DFT results

[RPBE on r2SCAN geometries] In on W's site in amorphous Ta40W35Si25, mean over sites (remark: not checked against measurements; a learned potential made the glass; only 1 site gave a value; sites were chosen for an easy hop of the host's atom): defect-pair binding energy with a neighbouring V_W (positive: attractive, negative: repulsive) = 0.07 eV, energy barrier for hopping into an adjacent W vacancy = 0.94 eV, vacancy-mechanism activation energy referenced to W self-diffusion, ΔE_m − E_b with E_b positive for attraction = -1.71 eV
[RPBE on r2SCAN geometries] substitutional La on the W site in amorphous WSi2, site average (remark: not checked against measurements; a learned potential made the glass; some hops differ from the host atom's; only 2 sites gave a value; sites were chosen for an easy hop of the host's atom): defect-pair binding energy with a neighbouring V_W (positive: attractive, negative: repulsive) = 1.90 eV
[RPBE on r2SCAN geometries] substitutional Ag on the W site in amorphous W50Si20N30, site average (remark: not checked against measurements; a learned potential made the glass; only 1 site gave a value; sites were chosen for an easy hop of the host's atom): defect-pair binding energy with a neighbouring V_W (positive: attractive, negative: repulsive) = 0.50 eV, vacancy-mechanism activation energy referenced to W self-diffusion, ΔE_m − E_b with E_b positive for attraction = -2.16 eV
[PBEsol on r2SCAN geometries] substitutional Sb on the W site in amorphous WSi2, site average (remark: not checked against measurements; a learned potential made the glass; some hops differ from the host atom's; sites were chosen for an easy hop of the host's atom): defect-pair binding energy with a neighbouring V_W (positive: attractive, negative: repulsive) = 0.90 eV, vacancy-mechanism activation energy referenced to W self-diffusion, ΔE_m − E_b with E_b positive for attraction = -2.24 eV